the first transition state in the aqueous cleavage of the Si-O bond of Si(OH)2-O in the ring Si(OH)2O(SiH2O)4 (a cluster model of SiO2) by H3PO4, 3 further explicit waters, etchant at 1 mol/L, associative path; at this point: Si-O forms
functional: B3LYP-D4/C-PCM
Si-O distance (bond to the leaving group): 1.690 Å
magnitude of the imaginary frequency: 96 cm-1
Si-O distance (forming bond): 2.155 Å
angle between the forming bond and the bond to the leaving group: 179 degrees

intermediate in the aqueous cleavage of the Si-O bond of Si(OH)-O at a corner of the cube Si8O12, whose other corners bear H (a cluster model of SiO2) by H3PO4, 3 further explicit waters, etchant at 1 mol/L, associative path; at this point: adduct
functional: B3LYP-D4/C-PCM
Si-O distance (bond to the leaving group): 1.718 Å

first transition state in the aqueous cleavage of the Si-O bond of Si(OH)3-OSO2OH (a cluster model of SiO2 in sulfuric acid) by water, 3 further explicit waters, in pure water, associative path; at this point: Si-O forms
functional: B3LYP-D4/C-PCM
Si-O distance (bond to the leaving group): 1.712 Å
magnitude of the imaginary frequency: 123 cm-1
Si-O distance (forming bond): 2.327 Å
angle between the forming bond and the bond to the leaving group: 175 degrees

first transition state in the aqueous cleavage of the Si-O bond of Si(OH)3-OAl(OH)2(H2O) (a cluster model of a silicate of Al) by H3PO4, 3 further explicit waters, etchant at 1 mol/L, associative path; at this point: Si-O forms and 2 H transfers
functional: B3LYP-D4/C-PCM
Si-O distance (bond to the leaving group): 1.636 Å
magnitude of the imaginary frequency: 135 cm-1
Si-O distance (forming bond): 2.121 Å
angle between the forming bond and the bond to the leaving group: 89 degrees

first transition state in the aqueous cleavage of the Si-O bond of Si(OCH3)2(CH2OC(O)(CH2CH2CH3))-OCH3 by OH⁻, 3 further explicit waters, etchant at 1 mol/L, associative path; at this point: Si-O forms and H transfer
functional: B3LYP-D4/C-PCM
Si-O distance (bond to the leaving group): 1.686 Å
magnitude of the imaginary frequency: 116 cm-1
Si-O distance (forming bond): 2.272 Å
angle between the forming bond and the bond to the leaving group: 178 degrees

transition structure for the gas-phase addition of CH3C(O)OH to the OSiH2OSiH2OSiH2OSiH2 ring to form CH3C(O)OSiH2OSiH2OSiH2OSiH2OH, singlet path; second reactant: a molecular model of a siloxane ring of four Si; surface modeled: silica
functional: ωB97X-D3(BJ)
Si-O distance (forming bond): 1.80 Å
Si-O Mayer bond order (forming bond): 0.77

intermediate in the aqueous cleavage of the Si-O bond of SiH(OSiH3)2-OSiH3 (a cluster model of hydrogen silsesquioxane) by H3PO4, 3 further explicit waters, etchant at 1 mol/L, associative path; at this point: adduct
functional: B3LYP-D4/C-PCM
Si-O distance (bond to the leaving group): 1.680 Å

second transition state in the aqueous cleavage of the Si-O bond of SiF2-O in the ring SiF2O(SiH2O)4 (a cluster model of SiO2) by acid hydrolysis with H3O⁺, 3 further explicit waters, etchant at 1 mol/L, associative path; at this point: H transfer
functional: B3LYP-D4/C-PCM
Si-O distance (bond to the leaving group): 1.816 Å
magnitude of the imaginary frequency: 402 cm-1

third transition state in the aqueous cleavage of the Si-O bond of Si(OSiH3)2F-OSiH3 (a cluster model of SiO2) by two HF, 3 further explicit waters, etchant at 1 mol/L, its parts already together, associative path; at this point: Si-O breaks
functional: B3LYP-D4/C-PCM
Si-O distance (bond to the leaving group): 2.181 Å
magnitude of the imaginary frequency: 101 cm-1

second transition state of water attack on the SiO2 model cluster Si(OH)2F-OSiH3 in aqueous solution (Si–O cleavage pathway), 3 further explicit waters, in pure water, associative path; at this point: H transfer
functional: B3LYP-D4/C-PCM
Si-O distance (bond to the leaving group): 1.684 Å
magnitude of the imaginary frequency: 358 cm-1

first intermediate in HCl-induced Si–O bond rupture in water for a Si(OSiH3)F2–OSiH3 cluster representing SiO2, 3 further explicit waters, etchant at 1 mol/L, its parts already together, associative path; at this point: adduct
functional: B3LYP-D4/C-PCM
Si-O distance (bond to the leaving group): 1.639 Å

first intermediate in the aqueous cleavage of the Si-O bond of Si(OSiH3)(OH)2-OSiH3 (a cluster model of SiO2) by acetic acid, 3 further explicit waters, etchant at 1 mol/L, associative path; at this point: adduct
functional: B3LYP-D4/C-PCM
Si-O distance (bond to the leaving group): 1.748 Å

first transition state in the aqueous cleavage of the Si-O bond of Si(OH)3-OAs(OH)2 (a cluster model of arsenic-doped oxide) by acid hydrolysis with H3O⁺, 3 further explicit waters, etchant at 1 mol/L, associative path; at this point: Si-O forms and H transfer
functional: B3LYP-D4/C-PCM
Si-O distance (bond to the leaving group): 1.763 Å
magnitude of the imaginary frequency: 108 cm-1
Si-O distance (forming bond): 2.220 Å
angle between the forming bond and the bond to the leaving group: 177 degrees

the third transition state in the aqueous cleavage of the Si-O bond of Si(OSiH3)(OH)2-OSiH3 (a cluster model of SiO2) by H3PO4 with H3O⁺, 3 further explicit waters, etchant at 1 mol/L, its parts already together, associative path; at this point: Si-O breaks
functional: B3LYP-D4/C-PCM
Si-O distance (bond to the leaving group): 2.393 Å
magnitude of the imaginary frequency: 67 cm-1

second transition state (TS2) on the pathway in which H2PO4⁻ attacks SiF3-OSi(OH)3 (a cluster representing SiO2) in water and breaks its Si–O bond, 3 further explicit waters, etchant at 1 mol/L, associative path; at this point: Si-O forms
functional: B3LYP-D4/C-PCM
Si-O distance (bond to the leaving group): 1.673 Å
magnitude of the imaginary frequency: 80 cm-1
Si-O distance (forming bond): 2.799 Å
angle between the forming bond and the bond to the leaving group: 78 degrees

second transition state in the aqueous cleavage of the Si-O bond of Si(CH3)(OH)2-OSiH3 (a cluster model of a low-k organosilicate) by water (helped by H2PO4⁻), 3 further explicit waters, etchant at 1 mol/L, associative path; at this point: Si-O breaks and H transfer
functional: B3LYP-D4/C-PCM
Si-O distance (bond to the leaving group): 1.922 Å
magnitude of the imaginary frequency: 611 cm-1

the second intermediate in the aqueous cleavage of the Si-O bond of Si(OSiH3)2(OH)-OSiH3 (a cluster model of SiO2) by water, 3 further explicit waters, in pure water, associative path; at this point: adduct
functional: B3LYP-D4/C-PCM
Si-O distance (bond to the leaving group): 1.814 Å

third transition state in the aqueous cleavage of the Si-O bond of SiF3-OB(OH)2 (a cluster model of borosilicate glass) by OH⁻, 3 further explicit waters, etchant at 1 mol/L, associative path; at this point: Si-O breaks and 3 H transfers
functional: B3LYP-D4/C-PCM
Si-O distance (bond to the leaving group): 1.829 Å
magnitude of the imaginary frequency: 613 cm-1

the second transition state in the aqueous cleavage of the Si-O bond of Si(OSiH3)2F-OSiH3 (a cluster model of SiO2) by OH⁻, 3 further explicit waters, etchant at 1 mol/L, associative path; at this point: Si-O breaks
functional: B3LYP-D4/C-PCM
Si-O distance (bond to the leaving group): 2.433 Å
magnitude of the imaginary frequency: 140 cm-1

first transition state in the aqueous cleavage of the Si-O bond of Si(OSi(OH)3)F2-OSi(OH)3 (a cluster model of SiO2) by H3PO4, 3 further explicit waters, etchant at 1 mol/L, associative path; at this point: Si-O forms
functional: B3LYP-D4/C-PCM
Si-O distance (bond to the leaving group): 1.616 Å
magnitude of the imaginary frequency: 138 cm-1
Si-O distance (forming bond): 2.264 Å
angle between the forming bond and the bond to the leaving group: 81 degrees

second transition state in the aqueous cleavage of the Si-O bond of Si(OH)2-O in the ring Si(OH)2O(SiH2O) (a cluster model of strained SiO2) by F⁻, 3 further explicit waters, etchant at 1 mol/L, associative path; at this point: Si-O breaks
functional: B3LYP-D4/C-PCM
Si-O distance (bond to the leaving group): 2.180 Å
magnitude of the imaginary frequency: 157 cm-1

second transition state in the aqueous cleavage of the Si-O bond of Si(OH)3-OC2H5 (a cluster model of deposited SiO2) by HF2⁻, 3 further explicit waters, etchant at 1 mol/L, associative path; at this point: 2 H transfers
functional: B3LYP-D4/C-PCM
Si-O distance (bond to the leaving group): 1.805 Å
magnitude of the imaginary frequency: 579 cm-1

second transition state (TS2) on the pathway in which HF2⁻ attacks Si(OH)3-OSi(OH)3 (a cluster representing SiO2) in water and breaks its Si–O bond, 1 further explicit water, etchant at 1 mol/L, associative path; at this point: Si-O breaks and H transfer
functional: B3LYP-D4/C-PCM
Si-O distance (bond to the leaving group): 1.955 Å
magnitude of the imaginary frequency: 134 cm-1

the first transition state in the aqueous cleavage of the Si-O bond of Si(OSiH3)2(OH)-OH (a cluster model of SiO2) by HF, 3 further explicit waters, etchant at 1 mol/L, associative path; at this point: Si-F forms and H transfer
functional: B3LYP-D4/C-PCM
Si-O distance (bond to the leaving group): 1.667 Å
magnitude of the imaginary frequency: 166 cm-1
Si-F distance (forming bond): 2.109 Å
angle between the forming bond and the bond to the leaving group: 82 degrees